Simulation summary

Q: What does GFN1-xTB (tight binding) give for a Cl$_\text{S}$ center in Ti$_2$S$_3$ [R-3] (1 in 18)?
A: The D(E) averaged from about 0.4 eV below to about 0.4 eV above E$_F$ is 2.577 states/eV per atom.

Q: What does HSE06 give for a Co$_\text{Ni}$ center (6-fold site) in La$_3$Ni$_7$Cu$_2$ [C2/m] (1 in 21) (remark: doubtful: it includes the strain energy of another functional's geometry)?
A: The substitution energy E$_{sub}$ is 1.23 eV.

Q: What does HSE06 give for the (001) surface of HfW2TiO8 [Immm] (6.9 Å film) (remark: doubtful: it includes the strain energy of another functional's geometry)?
A: The γ$_{surf}$ is 0.96 J/m^2.

Task: estimate the PBEsol result for an O$_\text{Se}$ center in NaCl-type SnSe (1 in 27).
Answer: unit cell dimension a 5.923 Å, mean dopant–neighbour distance over the 6 closest atoms 2.895 Å and lattice volume change on a per-atom basis -0.475 %

Q: What does r2SCAN give for a neutral Al$_\text{Ir}$ center in IrCu$_2$Al$_3$ [P4/mmm] (24-atom cell)?
A: The D(E) averaged from about 0.4 eV below to about 0.4 eV above E$_F$ is 0.249 states/eV per atom.

Q: What does PBEsol give for TiAgAl2 [I-4m2]?
A: The B$_0$ is 114 GPa.

Task: estimate the HSE06 result for a (100)-oriented Cd$_4$AsSe$_2$I surface [I-42m] (12.4 Å film).
Answer: calculated min. direct gap 1.783 eV

Q: What does MACE-MPA-0 (machine-learned potential) give for FeCo6Pd2 [C2/m]?
A: The volume is 12.3 Å^3/atom.

Task: estimate the r2SCAN result for a neutral C-on-Br antisite in Ba2CN2BrI [Cm] (28-atom cell).
Answer: calculated widest gap in the density of states around E$_F$ 2.730 eV and calculated energy separation between the highest filled and lowest empty states 2.730 eV

Q: What does r2SCAN give for Si$_4$C$_3$Sn [R3m]?
A: The unit cell dimension a is 3.354 Å, the unit-cell parameter c is 34.06 Å, the mass per unit volume is 4.008 g/cm3, the average distance from each atom to its closest neighbor is 1.983 Å and the shortest interatomic distance d$_{min}$ is 1.851 Å.

Q: What does PBEsol+DMFT give for a neutral Mo$_\text{Se}$ center (site 4 of 4) in WMoSe$_4$ [R3m] (24-atom cell)?
A: The largest persistent d-electron local moment in the paramagnet is 1.875 μ_B and the largest instantaneous d-electron local moment is 2.471 μ_B.

Q: What does r2SCAN give for an As$_\text{S}$ center in NpOS [P4/nmm] (1 in 8)?
A: The net spin magnetic moment per cell is 23 μ_B and the largest on-site spin moment is 2.777 μ_B.